When D019 Ti3In in P6_3/mmc is calculated with r2SCAN, the formation energy from the elements is -0.19 eV per atom.
When Li2InYSe4 in P2/m is calculated with PBEsol, the average volume per atom is 21.7 Å3/atom.
We ran HISS on Ga3AlPN3 in Pm (-1.6% uniaxial strain along [100]) and found that its average volume per atom is 12.7 Å3/atom.
When FeCoSn4 in I422 is calculated with PBEsol, the average volume per atom is 17.9 Å3/atom.
When SrCaPb2O6 in Pmc21 is calculated with SevenNet-l3i5 (machine-learned potential), the formation energy from the elements is -1.74 eV per atom.
We ran PBEsol on Zr2NbVN4 in Pmm2 and found that its softest optical mode frequency at q = 0 (negative if unstable) is 135.1 cm⁻¹, its EPC constant λ is 0.522 and its electron MFP at 300 K is 3.338 nm.
We ran HSE06 on YMn2Ga2C in P4/mmm (-3% uniaxial strain along [100], other dimensions held) and found that its softest optical mode frequency at q = 0 (negative if unstable) is 142.6 cm⁻¹.
When 10H-SiC in P3m1 is calculated with PBEsol, the softest optical mode frequency at q = 0 (negative if unstable) is 89.56 cm⁻¹, the mean high-frequency relative permittivity is 7.187, the static refractive index n(0) averaged over directions is 2.681 and the Δn (n_e − n_o) is 0.052. In the lab, SiC (3C, F-43m) shows an electronic permittivity of 6.38 (298 K). In the lab, SiC (moissanite, P63mc) shows a refractive index of 2.67. In the lab, SiC (phase not stated) shows a size of the birefringence of 0.043 (single crystal, at 589 nm).